non-crystalline SiO2 carrying 4.1 OH per nm² of surface, C atom (bonded to 3 H and C; one of 2 alike) of intact adsorbed AlMe2(OiPr), coverage 0.69 per nm²
functional: PBEsol ΔSCF on r2SCAN+rVV10 geometries
remark: its lab check passed, but had no case like this; one small patch, and a learned potential made the glass; the surface is metastable, as it has a lower form; at best metastable, as a reacted form is lower
binding energy Eb of the carbon 1s level with respect to the vacuum level of the surface without adsorbates (calibrated to one measured line): 290.51 eV

bare, unpassivated amorphous InGaZnO4, C atom (bonded to 2 H, O and C; C-O 1.41 Å, C-C 1.51 Å; one of 3 alike) of intact adsorbed Si(OEt)4, coverage 0.86 per nm²
functional: HSE06 ΔSCF on r2SCAN+rVV10 geometries
remark: its lab check passed, but had no case like this; one small patch, and a learned potential made the glass; at best metastable, as a reacted form is lower
binding energy Eb of the carbon 1s level with respect to the vacuum level of the surface without adsorbates (calibrated to one measured line): 292.04 eV

β-Si3N4(0001) with 6.0 F and 6.0 NH per nm², C atom (in C4H10AlO; bonded to 3 H and C; one of 2 alike) of reacted AlMe2(OiPr) (split into C4H10AlFO (with F from the slab, on F) and CH3 (on Si)), coverage 0.67 per nm²
functional: HSE06 ΔSCF on r2SCAN+rVV10 geometries
remark: its lab check passed, but had no case like this; other products may be lower
binding energy Eb of the carbon 1s level with respect to the vacuum level of the surface without adsorbates (calibrated to one measured line): 289.47 eV

pristine W(110), C atom (in C2H5S; bonded to 2 H, C and S) of the adsorbed product of the step EtSH → SEt* + H* (EtSH dissociates at a bond to H), coverage 0.88 per nm²
functional: PBEsol ΔSCF on r2SCAN+rVV10 geometries
remark: its lab check passed, but had no case like this; the product may have lower forms
C 1s binding energy (referenced to the Fermi level, calibrated to one measured line): 284.95 eV

Ru(0001)-(2×2) with 0.25 ML of O in hcp sites, C atom (in CO; bonded to O, and to Ru of the surface) of reacted COS (split into CO (on Ru) and S (on Ru)), coverage 0.99 per nm²
functional: RPBE ΔSCF on r2SCAN+rVV10 geometries
remark: its lab check passed, but had no case like this; other products may be lower
C 1s binding energy (referenced to the Fermi level, calibrated to one measured line): 285.44 eV

gaseous 1-methylcyclopentadiene (MeCpH), C atom (bonded to 2 H and 2 C), isolated molecule
functional: HSE06 ΔSCF on r2SCAN+rVV10 geometries
C 1s core ionization energy (vacuum-level reference, calibrated using one measured peak): 290.76 eV
C 1s chemical shift referenced to the carbon atom bonded to 4 H in the free CH4 molecule: -0.08 eV

pristine Mo(110), C atom (bonded to H and 2 C, and to 2 Mo of the surface) of intact adsorbed CoCp2, coverage 0.89 per nm²
functional: r2SCAN ΔSCF on r2SCAN+rVV10 geometries
remark: its lab check passed, but had no case like this; partly dissociated, with a bond stretched by over 18%
C 1s binding energy (referenced to the Fermi level, calibrated to one measured line): 284.09 eV

hydroxylated MgO(111) (13.1 bridging OH/nm²), C atom (in C2H5S, which has no bond to the surface; bonded to 2 H, C and S) of the adsorbed product of the step OH* + EtSH → SEt* + H2O, coverage 1.09 per nm²
functional: r2SCAN ΔSCF on r2SCAN+rVV10 geometries
remark: its lab check passed, but had no case like this; the product may have lower forms
binding energy Eb of the carbon 1s level with respect to the vacuum level of the surface without adsorbates (calibrated to one measured line): 288.25 eV

2×1-reconstructed Si(100) slab with both atoms of every dimer singly Cl-terminated, C atom (in C4H10Ga; bonded to 3 H and C; one of 2 alike) of reacted GaEt3 (split into C4H10ClGa (with Cl from the slab, with no bond to the surface) and C2H5 (on Si)), coverage 0.85 per nm²
functional: PBEsol ΔSCF on r2SCAN+rVV10 geometries
remark: its lab check passed, but had no case like this; other products may be lower
binding energy Eb of the carbon 1s level with respect to the vacuum level of the surface without adsorbates (calibrated to one measured line): 289.50 eV

clean Ge(100)-p(2×2) surface with asymmetric dimers, C atom (bonded to H and 2 C) of intact adsorbed acetylacetone (enol), coverage 0.78 per nm²
functional: PBEsol ΔSCF on r2SCAN+rVV10 geometries
binding energy Eb of the carbon 1s level with respect to the vacuum level of the surface without adsorbates (calibrated to one measured line): 288.59 eV

non-crystalline HfO2 carrying 6.7 fluorine atoms per nm² of surface, C atom (in C2H3O2; bonded to 2 O and C) of reacted acetic acid (split into C2H3O2 (on Hf) and H (on O)), coverage 0.84 per nm²
functional: HSE06 ΔSCF on r2SCAN+rVV10 geometries
remark: its lab check passed, but had no case like this; one small patch, and a learned potential made the glass; the surface is metastable, as it has a lower form; other products may be lower; less sure, as electrons probably drifted into a level that the hole pulls down
binding energy Eb of the carbon 1s level with respect to the vacuum level of the surface without adsorbates (calibrated to one measured line): 295.04 eV

clean RuAl(110), C atom (in CO; bonded to O, and to 2 Ru and Al of the surface) of reacted Mo(CO)6 (split into C5MoO5 (on Al and Ru) and CO (on Al and Ru)), coverage 1.00 per nm²
functional: RPBE ΔSCF on r2SCAN+rVV10 geometries
remark: its lab check passed, but had no case like this; other products may be lower
C 1s binding energy (referenced to the Fermi level, calibrated to one measured line): 285.43 eV

bare α-Al2O3(0001), C atom (bonded to 3 H and Al, and to Al of the surface; one of 3 alike) of intact adsorbed AlMe3, coverage 0.73 per nm²
functional: PBEsol ΔSCF on r2SCAN+rVV10 geometries
remark: its lab check passed, but had no case like this; at best metastable, as a reacted form is lower
binding energy Eb of the carbon 1s level with respect to the vacuum level of the surface without adsorbates (calibrated to one measured line): 289.66 eV

ZrO2(-111) (monoclinic, hydroxylated, bridging OH at 4.5 nm⁻²), C atom (in C9H24N3Zr; bonded to 2 H, N and C; one of 3 alike) of the adsorbed product of the step O-H* + Zr(NEtMe)4 → O-Zr(NEtMe)3* + HNEtMe, coverage 0.75 per nm²
functional: r2SCAN ΔSCF on r2SCAN+rVV10 geometries
remark: its lab check passed, but had no case like this; the product may have lower forms
binding energy Eb of the carbon 1s level with respect to the vacuum level of the surface without adsorbates (calibrated to one measured line): 290.16 eV

gaseous (bis(trimethylsilyl)amido)diethylindium (InEt2(hmds)), C atom (bonded to 3 H and C; one of 2 alike), isolated molecule
functional: PBEsol ΔSCF on r2SCAN+rVV10 geometries
remark: its lab check passed, but lacked some of these elements
C 1s core ionization energy (vacuum-level reference, calibrated using one measured peak): 290.23 eV
C 1s chemical shift referenced to the carbon atom bonded to 4 H in the free CH4 molecule: -0.61 eV

bare AlN(10-10), C atom (in C4H12NSi; bonded to 3 H and Si; one of 2 alike) of reacted SiMe2(NMe2)2 (split into C4H12NSi (on Al and N) and C2H6N (on Al)), coverage 1.08 per nm²
functional: HSE06 ΔSCF on r2SCAN+rVV10 geometries
remark: its lab check passed, but had no case like this; other products may be lower
binding energy Eb of the carbon 1s level with respect to the vacuum level of the surface without adsorbates (calibrated to one measured line): 289.03 eV